First-principles data

PBEsol on HSE06 geometries predicts that the point defect Nb_Si in 4H-silicon carbide (4H polytype, charge 0, spin 1/2, on the quasi-cubic site of Si, about C1 symmetry) (remark: not fully relaxed) has an integrated spin density summed over all C sites of 0.20 electrons, an integrated spin density summed over all Nb sites of 0.58 electrons and an integrated spin density summed over all Si sites of 0.22 electrons.